Within r²SCAN on r²SCAN+rVV10 geometries, a Cl atom (bonded to Si of the surface) of reacted SOCl2 (split into ClOS (on Si) and Cl (on Si)) on H-covered Si(100)-p(2×1) with all dimers doubly occupied (one H per dimer Si) (adsorption density 0.85 nm⁻²) (remark: other products may be lower) is found to have a Bader charge of Cl (ground state) of -0.75 e, a Bader charge of Cl (with the core hole, counting its charge) of -0.02 e and an adsorbate's gain of Bader electrons with the core hole (which overstates the charge transfer) of 0.24.

A Cl atom (in Cl3Hf; bonded to Hf; one of 3 alike) of the adsorbed product of the step HfCl4 → HfCl3* + Cl* on bare Cu(111) (coverage 1.14 per nm²) was studied in r²SCAN on r²SCAN+rVV10 geometries (remark: the product may have lower forms), where its Bader charge of Cl (ground state) equals -0.60 e, its Bader charge of Cl (with the core hole, counting its charge) equals 0.02 e and its adsorbate's gain of Bader electrons with the core hole (which overstates the charge transfer) equals 0.64.

Within r²SCAN on r²SCAN+rVV10 geometries, a Cl atom (in Cl2Sn; bonded to Sn, and to Ni of the surface) of reacted SnCl4 (split into Cl2Sn (on Ni and Si) and 2 × Cl (on Si)) on clean NiSi(010) (Pnma setting, b the shortest axis) (adsorption density 0.89 nm⁻²) (remark: the thin slab distorts; the surface is metastable, as it has a lower form; other products may be lower) is found to have a Bader charge of Cl (ground state) of -0.60 e, a Bader charge of Cl (with the core hole, counting its charge) of -0.01 e and an adsorbate's gain of Bader electrons with the core hole (which overstates the charge transfer) of 0.57.

A Cl atom (bonded to S; one of 2 alike) of intact adsorbed SOCl2 on uncovered (111) face of CoSi₂ with a terminal silicon–cobalt–silicon trilayer (adsorption density 0.91 nm⁻²) was studied in r²SCAN on r²SCAN+rVV10 geometries (remark: at best metastable, as a reacted form is lower), where its Bader charge of Cl (ground state) equals -0.28 e, its Bader charge of Cl (with the core hole, counting its charge) equals 0.09 e and its adsorbate's gain of Bader electrons with the core hole (which overstates the charge transfer) equals 0.78.

Within r²SCAN on r²SCAN+rVV10 geometries, a Cl atom (bonded to Al, and to Ga of the surface) of intact adsorbed AlCl3 on InGaZnO₄ (amorphous, 6.9 surface OH per nm²) (adsorption density 0.86 nm⁻²) (remark: one small patch, and a learned potential made the glass; the surface is metastable, as it has a lower form; a bond of the surface opens) is found to have a Bader charge of Cl (ground state) of -0.77 e, a Bader charge of Cl (with the core hole, counting its charge) of -0.01 e and an adsorbate's gain of Bader electrons with the core hole (which overstates the charge transfer) of 0.17.

Within r²SCAN on r²SCAN+rVV10 geometries, a Cl atom (bonded to Ta, and to Hf of the surface; Cl-Ta 2.53 Å, Cl-surface Hf 2.89 Å) of intact adsorbed TaCl5 on hydroxylated m-HfO₂(1̄11) with terminal and bridging OH coverages of 2.3 and 2.3 nm⁻² (adsorption density 0.76 nm⁻²) (remark: a bond of the surface opens) is found to have a Bader charge of Cl (ground state) of -0.66 e, a Bader charge of Cl (with the core hole, counting its charge) of 0.02 e and an adsorbate's gain of Bader electrons with the core hole (which overstates the charge transfer) of 0.16.

Within r²SCAN on r²SCAN+rVV10 geometries, a Cl atom (bonded to Ta; Cl-Ta 2.31 Å; one of 4 alike) of intact adsorbed TaCl5 on alpha-quartz SiO₂(0001) bearing 9.7 geminal silanol groups per square nanometer (adsorption density 0.70 nm⁻²) is found to have a Bader charge of Cl (ground state) of -0.51 e, a Bader charge of Cl (with the core hole, counting its charge) of 0.10 e, an adsorbate's gain of Bader electrons with the core hole (which overstates the charge transfer) of 0.08 and a range of the initial-state Cl 2p3/2 shifts over the like atoms (highest less lowest) of 0.08 eV.

Within DFT (r2SCAN), vacancy-trapped chlorine in iridium in Fm3̄m, no. 225 (Cl adjacent to 9 Ir) is found to have a Bader charge of Cl of -0.28 e and a Bader volume of Cl of 12.7 Å³.

Within r²SCAN on r²SCAN+rVV10 geometries, a Cl atom (bonded to 3 W of the surface; one of 2 alike) of reacted BCl3 (split into BCl (on W) and 2 × Cl (on W)) on clean (110) surface of tungsten (adsorption density 0.88 nm⁻²) (remark: other products may be lower) is found to have a Bader charge of Cl (ground state) of -0.61 e, a Bader charge of Cl (with the core hole, counting its charge) of -0.11 e and an adsorbate's gain of Bader electrons with the core hole (which overstates the charge transfer) of 0.56.

an additional Cl atom in a-Ta₃₆Si₁₄N₅₀ (in one cell, at the most stable site, with nearby atoms Ta 2.62, Ta 2.82, Si 2.86, N 2.87, N 2.89, N 2.90, Ta 2.95, Ta 2.97, Ta 3.25 Å away) was studied in DFT (r2SCAN) (remark: a most stable site has a host atom moved to another place, and a lower one may have been missed; a learned potential made the glass), where its Bader charge of Cl equals -0.73 e, its rough partial volume of Cl equals 0.7 Å³ and its largest displacement of a host atom (one of Si) equals 1.96 Å.

A Cl atom (in CH3AlCl; bonded to Al) of reacted AlMe2Cl (split into CH3AlCl (on Ge) and CH3 (on Ge)) on p(2×2) asymmetric-dimer reconstruction of clean Ge(100) (adsorption density 0.78 nm⁻²) was studied in r²SCAN on r²SCAN+rVV10 geometries (remark: other products may be lower), where its Bader charge of Cl (ground state) equals -0.83 e, its Bader charge of Cl (with the core hole, counting its charge) equals -0.02 e and its adsorbate's gain of Bader electrons with the core hole (which overstates the charge transfer) equals 0.33.

Within r²SCAN on r²SCAN+rVV10 geometries, a Cl atom (in Cl3Si; bonded to Si, and to Zr of the surface; one of 2 alike) of the adsorbed product of the step O-H* + SiCl4 → O-SiCl3* + HCl on hydroxylated m-ZrO₂(1̄11) slab with 4.5 bridge-bonded OH per nm² of surface (adsorption density 0.75 nm⁻²) (remark: the product may have lower forms) is found to have a Bader charge of Cl (ground state) of -0.75 e, a Bader charge of Cl (with the core hole, counting its charge) of -0.01 e, an adsorbate's gain of Bader electrons with the core hole (which overstates the charge transfer) of 0.16 and a range of the initial-state Cl 2p3/2 shifts over the like atoms (highest less lowest) of 0.10 eV.